{"formula": "NiIrO4", "sg": "Cmmm, orthorhombic", "xc": "r2SCAN+U", "net moment [μB per atom]": 0.00}